Computed values

crystal & symmetry & case & method & remark & result \\
\hline
hydroxylated hexagonal La2O3(0001) surface with 10.0 OH/nm² & - & reaction O-H* + O-HfCl3* → (O)2HfCl2* + HCl (later ligand exchange; following O-H* + HfCl4 → O-HfCl3* + HCl; the grafted Hf is bonded to one O and two OH of the surface), in-plane supercell area 1.20 nm² & HSE06-D3(BJ)//r2SCAN+rVV10 & r2SCAN+rVV10 missed its lab check on barriers; a lower path may exist; the saddle may be that of another motion & Ea 1.81 eV; ΔE‡_rev (adsorbed products) 0.12 eV; energetic span δE, max(Ej − Ei) with state j after state i, desorption included 2.15 eV \\
O interstitial in amorphous In-Ga-Zn-O (In:Ga:Zn = 2:1:1) & - & where, in charge state 0, a peroxide bond joins an O lying 2.01 Å from Ga and 2.18 Å from In to an O lying 2.20, 2.21 and 2.60 Å from three In atoms & r²SCAN & a learned potential made the glass; not checked against measurements, and a related check on crystals missed; the RPA puts such levels lower in energy; one site in one model & charge-state transition level (0/2-) under the CBM 0.46 eV \\
gas-phase reaction AsH2(iPr) → AsH3 + propene & - & - & r2SCAN-D4//PBE0-D3(BJ) & not checked against measurements & enthalpy of activation, ΔH‡, at T = 298 K for one step 226.4 kJ/mol \\
ZrO2(-111) (monoclinic, hydroxylated, bridging OH at 4.5 nm⁻²) & - & C atom (in C6H18N3O3Zr; bonded to 3 H and N; one of 5 alike) of the adsorbed product of the step O-Zr(NMe2)3* + O3 → O-Zr(NMe2)2(NMeCH2-OOOH)* (earlier: Zr(NMe2)4 binds at O-H and loses NMe2 as HNMe2), θ = 0.75 nm⁻² & r2SCAN ΔSCF on r2SCAN+rVV10 geometries & its lab check passed, but had no case like this; the product may have lower forms & C 1s binding energy (referenced to the vacuum level of the adsorbate-free surface, calibrated to one measured line) 290.45 eV \\
phosphorus substituting for a threefold-coordinated silicon atom bonded to three nitrogen atoms close to the interface of SiO2 on Si3N4 & - & 6.8 Å deep in a-Si3N4, measured from interface 1 & TASK & one site in one model; a metastable level in HSE06; the glass itself may hold the carrier; the same calculation in HSE06 missed its lab check & ε(+1/0) − E_VBM, a-Si3N4 0.84 eV \\
wurtzite GaN & P6_3mc, hexagonal & substitutional P on the N site next to interstitial H (P_N–H_i), charge state -1 & r²SCAN & - & Ga Bader charge (one atom, 0.3 Å from the defect center) 1.46 e; N Bader charge (one atom, 2.0 Å from the defect center) -1.60 e; N Bader charge (mean of 2 atoms, 2.1 Å from defect centre) -1.61 e; Ga Bader charge (mean of 3 atoms, 3.1 Å from defect centre) 1.62 e; Ga Bader charge (mean of 2 atoms, 3.4 Å from defect centre) 1.42 e; Ga Bader charge (one atom, 3.5 Å from the defect center) 1.44 e \\
N2H4 on amorphous SiO2 with 4.1 Si-CH3 groups/nm² & - & molecular adsorption, coverage 0.69 nm⁻² & HSE06-D3//r2SCAN+rVV10 & not checked against measurements; one small patch, and a learned potential made the glass & adsorption energy, defined as E(adsorbate/surface) − E(surface) − E(free adsorbate) -0.56 eV \\
reaction AlH2(Cp)* → AlH(Cp)* + H* on Al/Ir-terminated IrAl(110) & - & - & r2SCAN+rVV10//rev-vdW-DF2 & the same calculation in rev-vdW-DF2 missed its lab check; the saddle has no imaginary mode on a rigid slab & saddle-point energy with respect to the gaseous reactant -4.46 eV \\
CaAg2Ge2 & I4/mmm & - & r2SCAN with spin–orbit coupling & not checked against measurements & a-axis ρ₀λ figure of merit in the constant-mean-free-path approximation 18.6 ×10⁻¹⁶ Ω m²; ρ₀λ product along c (constant mean free path approximation) 11.8 ×10⁻¹⁶ Ω m²; product of bulk resistivity and electron mean free path, averaged over current directions, with constant mean free path 15.6 ×10⁻¹⁶ Ω m² \\
HCOOH(ads) → HCOO(ads) + H(ads) on the Mo(321) surface & - & - & rev-vdW-DF2 & not checked against measurements & reaction energy E_rxn, non-interacting separate adsorbates -1.40 eV \\
gas-phase dissociative electron attachment e⁻ + FeCp → Fe + Cp⁻ & - & - & PBE0-D3(BJ)//ωB97X-D3(BJ) & not checked against measurements; a ground state's spin is unsure & 0 K thermochemical limit for the reaction 0.95 eV \\
extra Sn atom on the surface of free-standing puckered monolayer SnSe & - & - & r2SCAN+rVV10 & - & thermodynamically stable charge state with the Fermi level at mid-gap 0.00 e \\
gas-phase dissociation InMe2(OtBu)⁻ → InMe(OtBu) + CH3⁻ & - & - & ωB97M-V//ωB97X-D3(BJ) & not checked against measurements & dissociation energy at 0 K 3.13 eV \\
gas-phase dissociative electron attachment e⁻ + Ir(EtCp) → Ir + EtCp⁻ & - & - & PBE0-D3(BJ)//ωB97X-D3(BJ) & not checked against measurements; includes a large, rough spin-orbit shift & 0 K thermochemical limit for the reaction 1.31 eV \\
amorphous In-Zn-O with In:Zn = 2:1 & - & O atom (neighbours Zn at 1.92 Å (which has 4 O), In at 2.04 Å (5 O), In at 2.09 Å (5 O); 3.88 Å from the defect) at an O vacancy holding one H (charge +1; as H on metal; the missing O was bonded to 3 In and 1 Zn; nearest metals Zn at 2.2 Å, In at 2.2 Å, In at 2.3 Å, In at 2.3 Å and Zn at 3.4 Å) & r²SCAN & not checked against measurements; a learned potential made the glass; without the cell's charged background, about 0.2 eV higher per unit of positive charge; with the core hole its sign may differ & O 1s binding energy shift without final-state effects, relative to the O average in the defect-free film -0.38 eV; O 1s BE shift (initial state only, same atom, defective minus pristine) -0.68 eV \\
bare C54-TiSi2(001) & - & reaction HfCpCl3 → HfCl3* + C5H5* (HfCpCl3 = trichloro(cyclopentadienyl)hafnium), 1.57 nm² cell & rev-vdW-DF2//r2SCAN+rVV10 & r2SCAN+rVV10 missed its lab check on barriers; a higher saddle may lie on the way; other bonds change too; the slab has a lower form & TS energy relative to separated reactants -2.39 eV \\